Computed values

According to PET-OMat-S (machine-learned potential), HfNZr (Pm) has a cell volume per atom of 16 Å³/atom.
At the PET-OMat-S (machine-learned potential) level, Al2CaPb2 (P-3m1) shows a cell volume per atom of 28 Å³/atom.
According to DFT-LDA, hcp Ru (P63/mmc) has an average DOS within approximately ±0.2 eV of the Fermi level of 0.774 states/eV per atom, an average electron speed at the Fermi level of 6.739 10⁵ m/s and a total energy with respect to the face-centered cubic phase of -116.7 meV/atom.
At the DFT (PBE) level, CN2Zr3 (P-3m1) (under uniaxial strain of +2.25% in the [1-100] direction) shows an average DOS within approximately ±0.2 eV of the Fermi level of 0.296 states/eV per atom.
According to HSE06 hybrid DFT, a sheet of Sn2BiNbO6 (+3.2% biaxial strain in its plane) has an ionization energy of 6.1 eV.
According to HSE06@PBE, Cl5KSn2 (I4/mcm) has a theoretical lowest direct band-gap energy E_dir of 3.893 eV.
According to DFT (PBE), trigonal FOY (-2.4% biaxial strain parallel to (0001)) has an electron effective mass of 1.31 m₀.
According to r2SCAN meta-GGA, CO2 (P6_222) (pressure: 12 GPa) (remark: doubtful) has an electron effective mass of 0.76 m₀.